First-principles data

Q: What does r2SCAN+rVV10 give for a Ga atom (bonded to 3 Cl, and to O of the surface) of intact adsorbed GaCl3 on amorphous InGaZnO4 with 6.9 OH per nm² (coverage 0.86 per nm²) (remark: one small patch, and a learned potential made the glass; the surface is metastable, as it has a lower form; at best metastable, as a reacted form is lower)?
A: The shortest Ga–Cl bond length is 2.13 Å, the max. Ga-Cl bond distance is 2.19 Å, the d(Ga–O_surf) is 1.89 Å and the height z (z = 0 at the top heavy atom of the adsorbate-free surface) is 1.3 Å.

Task: estimate the r2SCAN+rVV10 result for a Ga atom (in Cl2Ga; bonded to 2 Cl, and to 2 Si of the surface) of reacted GaCl3 (split into Cl2Ga (on Ni and Si) and Cl (on Si)) on pristine NiSi(010) in the Pnma setting with b as the smallest lattice parameter (0.89 nm⁻² coverage) (remark: the thin slab distorts; the surface is metastable, as it has a lower form; other products may be lower).
Answer: shortest Ga–Cl bond length 2.15 Å, max. Ga-Cl bond distance 2.36 Å, closest Ga–Si contact distance to the surface 2.45 Å, d_max(Ga–Si_surf) 2.48 Å and height z (z = 0 at the top heavy atom of the adsorbate-free surface) 1.9 Å